Task: estimate the HSE result for a free-standing 2D crystal of Ta3CrSe8.
Answer: highest spin magnetic moment among all atomic sites 2.552 Bohr magnetons

Task: estimate the MACE-MPA-0 (machine-learned potential) result for rhombohedral ordered Hf0.25Zr0.5Ti0.25N (space group #160).
Answer: c44 147.1 GPa and νH 0.281

Task: estimate the PBE+D3(BJ) result for orthorhombic ordered Mg0.25Cd0.25Zn0.5O (space group #38).
Answer: effective mass of electrons 0.19 m_0

Q: What does r²SCAN give for the Bi_Mg defect in trigonal MgCu3S2Se2 (space group #156) (1 in every 4 substituted)?
A: The energy of substitution is 2.62 eV.

Q: What does SevenNet-0 (machine-learned potential) give for a sheet of 2H-TaS2 (space group P63/mmc) (1 layer) (remark: doubtful: it includes the strain energy of another functional's geometry)?
A: The E_form is -1.06 eV per atom.

Q: What does GGA-PBEsol give for monoclinic CoPtGeSi (space group #4)?
A: The mean atomic volume is 13.7 Å3/atom.

Q: What does r²SCAN give for the Se_I defect in hexagonal MoPI (space group #186) (doped with 25% selenium)?
A: The electronic density of states near the Fermi level (within about 0.4 eV) is 0.307 states/eV per atom.

Task: estimate the LDA result for the As_C defect (site 6 of 8) in trigonal TiSiC2 (space group #156) (1 in every 24 substituted).
Answer: calculated max. energy gap near EF 0.978 eV and calculated E_gap (HOMO-LUMO) 0.000 eV

Q: What does PBEsol+D3 give for rhombohedral potassium metaantimonate(10-11) surface (space group #148) (13.6 Å thick film)?
A: The conduction band minimum below the vacuum level is 1.80 eV.

Q: What does PBEsol+D3(BJ) give for monoclinic Na4SiGeS5O (space group #8) (remark: doubtful: it includes the strain energy of another functional's geometry)?
A: The E_form is -1.23 eV per atom.

Q: What does SevenNet-0 (machine-learned potential) give for tetragonal NaLiPtH4 (space group #119) (remark: doubtful: it relaxed to a cell whose proportions differ from the given one's by over 8%)?
A: The E_form is -0.40 eV per atom.

Task: estimate the GGA-PBEsol result for tetragonal ordered Cd0.8Hg0.2Te(100) surface (space group #82) (10.3 Å thick film).
Answer: surface energy 0.48 J/m2

Q: What does HSE give for rhombohedral ordered AlP0.5Sb0.5(11-20) surface (space group #160) (8.2 Å thick film)?
A: The calculated Eg is 1.49 eV.

Q: What does PBE+D3(BJ) give for the P_Se defect (next to 3 Ta) in trigonal WTaS2Se2 (space group #156) (1 in every 8 substituted)?
A: The lattice parameter a is 3.284 Å, the cell length c is 12.31 Å, the doped-site bond distance d_avg, averaged over the 3 nearest neighbours is 2.454 Å and the volumetric strain based on volume per atom is -0.719 %.

Task: estimate the GGA-PBEsol result for the Vac_Ta⁰ defect in cubic SrTaO3 (40 atoms per supercell) (remark: doubtful).
Answer: electronic density of states near the Fermi level (within about 0.4 eV) 0.140 states/eV per atom

Task: estimate the LDA result for orthorhombic Ga2AlAs3(010) surface (space group #36) (10.4 Å thick film).
Answer: conduction band minimum below the vacuum level 4.10 eV

Q: What does r²SCAN give for the Vac_Sn⁰ defect in spinel zinc orthostannate (space group #227) (28 atoms per supercell)?
A: The average outward displacement of the defect's nearest neighbors is 0.224 Å and the maximum change in position of a host atom is 0.239 Å.

Task: estimate the PBE0@PBE result for a free-standing 2D crystal of monoclinic aluminum chloride (space group #12) (layer number N = 1).
Answer: conduction band minimum below the vacuum level 1.50 eV

Q: What does GGA-PBEsol give for RhCo3 (space group P-6m2)?
A: The lattice parameter a is 2.553 Å, the cell length c is 8.075 Å, the crystallographic density Dx is 10.19 g/cm3, the nearest-neighbor distance averaged over all atoms is 2.461 Å and the average distance from Co to its 12 nearest neighbors is 2.515 Å.

Q: What does PET-OMat-S (machine-learned potential) give for the (110) surface of zinc-blende AlP (space group F-43m) (9.7 Å film)?
A: The surface energy is 0.89 J/m2.

Task: estimate the LDA result for a free-standing 2D crystal of Bi3Se4.
Answer: E_vac − EF 4.74 eV

Task: estimate the HSE06@PBE result for orthorhombic hafnium silicate(010) surface (space group #65) (13.0 Å thick film).
Answer: calculated direct band gap 3.479 eV

Q: What does GGA-PBE give for orthorhombic Fe3Co2Ni(100) surface (space group #65) (5.8 Å thick film)?
A: The surface energy is 2.20 J/m2.

Task: estimate the rSCAN result for the P_O defect in tetragonal RbTlO (space group #129) (1 in every 8 substituted) (remark: doubtful).
Answer: net spin magnetic moment per cell 1 Bohr magnetons

In experiments on bulk AgCl (Fm-3m), the band gap is 3.2 eV (indirect).
Q: What does PBE0@PBE give for rock salt silver chloride(001) surface (10.9 Å thick film)?
A: The calculated Eg is 3.36 eV.

Q: What does GGA-PBEsol give for a neutral Ta vacancy in Cd2Ta2O7 (space group Fd-3m) (44-atom cell, from the pure elements)?
A: The energy of formation is 17.81 eV.

When SnO (P4/nmm) is measured, the ionisation energy is 4.65 eV (film, p-type, measured in air, photoelectron spectroscopy in air).
Task: estimate the LDA result for a free-standing 2D crystal of α-tin monoxide (space group #129) (layer count 3).
Answer: valence band maximum below the vacuum level 4.34 eV

Task: estimate the GW (G0W0@PBE) result for tetragonal ordered AlAs0.5P0.5 (space group #115).
Answer: calculated Eg 1.86 eV

Q: What does PBE+D3(BJ) give for ScSbSe2Te (space group R3m)?
A: The orientationally averaged effective hole mass (harmonic average) is 0.564 m_0.

Task: estimate the LDA result for the Ag_Cd defect in tetragonal ordered Cd0.5Zn0.5Te (space group #115) (doped with 12.5% silver).
Answer: calculated max. energy gap near EF 0.786 eV and calculated E_gap (HOMO-LUMO) 0.000 eV

Task: estimate the PBE+D3 result for Hg substituting for Ga in GaAlO3 (space group R3c) (1 in 8) (remark: doubtful: it includes the strain energy of another functional's geometry).
Answer: energy of substitution 5.46 eV

Task: estimate the r²SCAN+D4 result for monoclinic AuAlAsBr(010) surface (space group #9) (18.2 Å thick film).
Answer: calculated Eg 2.02 eV